DFT results

r2SCAN run on NiPt6Al [Fmmm] finished: Drude plasma energy ħΩ_p = 4.90 eV, rms Fermi velocity ⟨v_F²⟩^(1/2) = 4.15 ×10⁵ m/s, λ × ρ0 = 9.79 ×10⁻¹⁶ Ω m², smallest principal plasma frequency = 4.04 eV, largest principal plasma frequency = 6.04 eV, resistivity × MFP along the best axis = 6.88 ×10⁻¹⁶ Ω m²
r2SCAN run on Sr2RhPd3In4 [P-4m2] finished: Drude plasma energy ħΩ_p = 4.19 eV, rms Fermi velocity ⟨v_F²⟩^(1/2) = 5.68 ×10⁵ m/s, λ × ρ0 = 17.2 ×10⁻¹⁶ Ω m², smallest principal plasma frequency = 3.70 eV, largest principal plasma frequency = 4.42 eV, resistivity × MFP along the best axis = 15.0 ×10⁻¹⁶ Ω m²
r2SCAN run on La2Ni3Si6 [Cmmm] finished: Drude plasma energy ħΩ_p = 3.88 eV, rms Fermi velocity ⟨v_F²⟩^(1/2) = 6.10 ×10⁵ m/s, λ × ρ0 = 21.9 ×10⁻¹⁶ Ω m², smallest principal plasma frequency = 2.01 eV, largest principal plasma frequency = 4.54 eV, resistivity × MFP along the best axis = 15.6 ×10⁻¹⁶ Ω m²
r2SCAN run on CoNi3Pd4 [C2/m] finished: Drude plasma energy ħΩ_p = 5.63 eV, rms Fermi velocity ⟨v_F²⟩^(1/2) = 3.86 ×10⁵ m/s, λ × ρ0 = 8.88 ×10⁻¹⁶ Ω m², smallest principal plasma frequency = 5.49 eV, largest principal plasma frequency = 5.77 eV, resistivity × MFP along the best axis = 8.52 ×10⁻¹⁶ Ω m²
r2SCAN run on Na8AuHg2 [C2/m] finished: Drude plasma energy ħΩ_p = 4.16 eV, rms Fermi velocity ⟨v_F²⟩^(1/2) = 7.17 ×10⁵ m/s, λ × ρ0 = 21.2 ×10⁻¹⁶ Ω m², smallest principal plasma frequency = 3.93 eV, largest principal plasma frequency = 4.38 eV, resistivity × MFP along the best axis = 19.1 ×10⁻¹⁶ Ω m²
r2SCAN run on Zr2VCo2 [Immm] finished: Drude plasma energy ħΩ_p = 3.57 eV, rms Fermi velocity ⟨v_F²⟩^(1/2) = 2.92 ×10⁵ m/s, λ × ρ0 = 12.1 ×10⁻¹⁶ Ω m², smallest principal plasma frequency = 3.27 eV, largest principal plasma frequency = 3.88 eV, resistivity × MFP along the best axis = 10.7 ×10⁻¹⁶ Ω m²
r2SCAN run on La5Ir3Ga2 [I2_13] finished: Drude plasma energy ħΩ_p = 1.84 eV, rms Fermi velocity ⟨v_F²⟩^(1/2) = 1.66 ×10⁵ m/s, λ × ρ0 = 26.7 ×10⁻¹⁶ Ω m²
r2SCAN run on ScIr6Ga5 [Immm] finished: Drude plasma energy ħΩ_p = 3.32 eV, rms Fermi velocity ⟨v_F²⟩^(1/2) = 4.73 ×10⁵ m/s, λ × ρ0 = 24.5 ×10⁻¹⁶ Ω m², smallest principal plasma frequency = 3.05 eV, largest principal plasma frequency = 3.49 eV, resistivity × MFP along the best axis = 19.2 ×10⁻¹⁶ Ω m²
r²SCAN+rVV10 run on GaTiSe3 [P21/m] finished: Drude plasma energy ħΩ_p = 0.92 eV, rms Fermi velocity ⟨v_F²⟩^(1/2) = 2.10 ×10⁵ m/s, λ × ρ0 = 135 ×10⁻¹⁶ Ω m², smallest principal plasma frequency = 0.06 eV, largest principal plasma frequency = 1.40 eV, resistivity × MFP along the best axis = 65.9 ×10⁻¹⁶ Ω m²
r2SCAN run on RhRuNbO6 [P-31c] finished: Drude plasma energy ħΩ_p = 1.64 eV, rms Fermi velocity ⟨v_F²⟩^(1/2) = 1.90 ×10⁵ m/s, λ × ρ0 = 37.5 ×10⁻¹⁶ Ω m², smallest principal plasma frequency = 1.34 eV, largest principal plasma frequency = 2.11 eV, resistivity × MFP along the best axis = 23.7 ×10⁻¹⁶ Ω m²
r2SCAN run on Mg2InSi [P2_1/m] finished: Drude plasma energy ħΩ_p = 5.02 eV, rms Fermi velocity ⟨v_F²⟩^(1/2) = 8.71 ×10⁵ m/s, λ × ρ0 = 18.1 ×10⁻¹⁶ Ω m², smallest principal plasma frequency = 4.46 eV, largest principal plasma frequency = 5.27 eV, resistivity × MFP along the best axis = 16.5 ×10⁻¹⁶ Ω m²
r2SCAN run on SrLaIn6 [P4/mmm] finished: Drude plasma energy ħΩ_p = 5.66 eV, rms Fermi velocity ⟨v_F²⟩^(1/2) = 8.13 ×10⁵ m/s, λ × ρ0 = 13.1 ×10⁻¹⁶ Ω m², smallest principal plasma frequency = 5.56 eV, largest principal plasma frequency = 5.86 eV, resistivity × MFP along the best axis = 12.3 ×10⁻¹⁶ Ω m²
r2SCAN run on TaZn [P4/mmm] finished: Drude plasma energy ħΩ_p = 3.87 eV, rms Fermi velocity ⟨v_F²⟩^(1/2) = 3.85 ×10⁵ m/s, λ × ρ0 = 14.0 ×10⁻¹⁶ Ω m², smallest principal plasma frequency = 3.33 eV, largest principal plasma frequency = 4.12 eV, resistivity × MFP along the best axis = 12.9 ×10⁻¹⁶ Ω m²
r2SCAN run on YAg5Ga7 [Imm2] finished: Drude plasma energy ħΩ_p = 4.61 eV, rms Fermi velocity ⟨v_F²⟩^(1/2) = 7.51 ×10⁵ m/s, λ × ρ0 = 18.3 ×10⁻¹⁶ Ω m², smallest principal plasma frequency = 4.52 eV, largest principal plasma frequency = 4.67 eV, resistivity × MFP along the best axis = 17.8 ×10⁻¹⁶ Ω m²
r2SCAN run on Ba2C [P4/mmm] finished: Drude plasma energy ħΩ_p = 1.89 eV, rms Fermi velocity ⟨v_F²⟩^(1/2) = 2.93 ×10⁵ m/s, λ × ρ0 = 43.4 ×10⁻¹⁶ Ω m², smallest principal plasma frequency = 1.48 eV, largest principal plasma frequency = 2.07 eV, resistivity × MFP along the best axis = 36.5 ×10⁻¹⁶ Ω m²
r2SCAN run on Sc4NiPd2 [R-3m] finished: Drude plasma energy ħΩ_p = 3.66 eV, rms Fermi velocity ⟨v_F²⟩^(1/2) = 3.68 ×10⁵ m/s, λ × ρ0 = 14.4 ×10⁻¹⁶ Ω m², smallest principal plasma frequency = 3.42 eV, largest principal plasma frequency = 3.77 eV, resistivity × MFP along the best axis = 13.6 ×10⁻¹⁶ Ω m²
r2SCAN run on Ca6PdAu5 [Cmmm] finished: Drude plasma energy ħΩ_p = 6.03 eV, rms Fermi velocity ⟨v_F²⟩^(1/2) = 7.16 ×10⁵ m/s, λ × ρ0 = 10.6 ×10⁻¹⁶ Ω m², smallest principal plasma frequency = 6.01 eV, largest principal plasma frequency = 6.05 eV, resistivity × MFP along the best axis = 10.4 ×10⁻¹⁶ Ω m²
r2SCAN run on BaMg2IrIn [P4/mmm] finished: Drude plasma energy ħΩ_p = 3.01 eV, rms Fermi velocity ⟨v_F²⟩^(1/2) = 4.60 ×10⁵ m/s, λ × ρ0 = 28.6 ×10⁻¹⁶ Ω m², smallest principal plasma frequency = 3.00 eV, largest principal plasma frequency = 3.03 eV, resistivity × MFP along the best axis = 26.7 ×10⁻¹⁶ Ω m²
r2SCAN run on Mg8Pt2Sn [C2/m] finished: Drude plasma energy ħΩ_p = 5.02 eV, rms Fermi velocity ⟨v_F²⟩^(1/2) = 7.81 ×10⁵ m/s, λ × ρ0 = 16.0 ×10⁻¹⁶ Ω m², smallest principal plasma frequency = 4.50 eV, largest principal plasma frequency = 5.51 eV, resistivity × MFP along the best axis = 13.2 ×10⁻¹⁶ Ω m²
r2SCAN run on Hf4C2BiSb [P-6m2] finished: Drude plasma energy ħΩ_p = 5.10 eV, rms Fermi velocity ⟨v_F²⟩^(1/2) = 6.71 ×10⁵ m/s, λ × ρ0 = 13.3 ×10⁻¹⁶ Ω m², smallest principal plasma frequency = 2.90 eV, largest principal plasma frequency = 5.90 eV, resistivity × MFP along the best axis = 9.86 ×10⁻¹⁶ Ω m²
r2SCAN run on Pt3Sb2 [Ibam] finished: Drude plasma energy ħΩ_p = 3.92 eV, rms Fermi velocity ⟨v_F²⟩^(1/2) = 6.81 ×10⁵ m/s, λ × ρ0 = 23.6 ×10⁻¹⁶ Ω m², smallest principal plasma frequency = 3.66 eV, largest principal plasma frequency = 4.17 eV, resistivity × MFP along the best axis = 21.5 ×10⁻¹⁶ Ω m²
r2SCAN run on Sr2Cu3AuGe4 [P-4m2] finished: Drude plasma energy ħΩ_p = 5.59 eV, rms Fermi velocity ⟨v_F²⟩^(1/2) = 7.88 ×10⁵ m/s, λ × ρ0 = 12.8 ×10⁻¹⁶ Ω m², smallest principal plasma frequency = 4.64 eV, largest principal plasma frequency = 6.02 eV, resistivity × MFP along the best axis = 11.1 ×10⁻¹⁶ Ω m²
r2SCAN run on Mg12RuIn6 [R-3] finished: Drude plasma energy ħΩ_p = 3.58 eV, rms Fermi velocity ⟨v_F²⟩^(1/2) = 5.46 ×10⁵ m/s, λ × ρ0 = 22.3 ×10⁻¹⁶ Ω m², smallest principal plasma frequency = 3.54 eV, largest principal plasma frequency = 3.66 eV, resistivity × MFP along the best axis = 21.6 ×10⁻¹⁶ Ω m²
r2SCAN run on Zr3Ni2RuGa3 [P-62m] finished: Drude plasma energy ħΩ_p = 2.44 eV, rms Fermi velocity ⟨v_F²⟩^(1/2) = 3.56 ×10⁵ m/s, λ × ρ0 = 30.7 ×10⁻¹⁶ Ω m², smallest principal plasma frequency = 1.66 eV, largest principal plasma frequency = 3.53 eV, resistivity × MFP along the best axis = 15.6 ×10⁻¹⁶ Ω m²